Calculated properties

Calculations on Ba3Mg4In2 [C2/m] with DFT-r2SCAN yield a V/N of 35 Å3/atom. Calculations on monoclinic Sr4GeTeI2 [#10] with r2SCAN+rVV10 yield a V/N of 38 Å3/atom.